DFT results

Formula & System & Method & Remark & Result \\
\hline
molybdenum vacancy close to the a-SiO$_2$/ML-MoS$_2$ interface & 3.1 Å into the monolayer MoS2 from interface 1, at a site bonded to 6 S, Fermi level at the VBM of monolayer MoS2, against bcc Mo & r2SCAN+rVV10 & one site in one model; not checked against measurements & E$_f$ (q = +1) 7.64 eV \\
bare GaN (10$\bar{1}$0) substrate & N atom (bonded to 2 C and Sn, and to Ga of the surface; one of 2 alike) of intact adsorbed Sn(NMe2)4, adsorbate coverage of 1.01 per nm² & HSE06 ΔSCF on r2SCAN+rVV10 geometries & its lab check passed, but had no case like this & E$_B$(N 1s) (adsorbate-free surface E$_{vac}$ = 0, calibrated to one experimental line) 403.56 eV; ΔBE(N 1s) vs. the substrate peak 1.77 eV \\
anatase TiO$_2$(001) hydroxylated to 4.7 terminal OH groups/nm² & Ti atom (in C6H18N3O3Ti; bonded to 3 N, and to O of the surface) of the adsorbed product of the step O-Ti(NMe2)3* + O3 → O-Ti(NMe2)2(NMeCH2-OOOH)* (earlier: Ti(NMe2)4 binds at O-H and loses NMe2 as HNMe2), adsorbate coverage of 0.78 per nm² & HSE06 ΔSCF on r2SCAN+rVV10 geometries & its lab check passed, but had no case like this; the real surface's full reconstruction is left out; its calibration, in a metal, may not carry over; the product may have lower forms; less sure for a transition metal in a compound & E$_B$(Ti 2p3/2) (adsorbate-free surface E$_{vac}$ = 0, calibrated to one experimental line) 461.44 eV \\
m-hafnium dioxide & Zr–Zr complex (Zr$_\text{Hf}$–Zr$_\text{Hf}$), charge -1, spin 1/2, about C1 symmetry, nucleus: Hf with 7 O at 2.05 to 2.25 Å, 5.76 Å from the atom with the most spin & hybrid DFT (HSE06) & hardly checked against measurements for such a metal; the isotropic part lacks core polarization & ¹⁷⁷Hf principal hyperfine coupling constant (smallest in magnitude) 12.7 MHz; ¹⁷⁷Hf A-tensor eigenvalue of intermediate magnitude 13.5 MHz; ¹⁷⁷Hf A-tensor eigenvalue of largest magnitude 13.8 MHz \\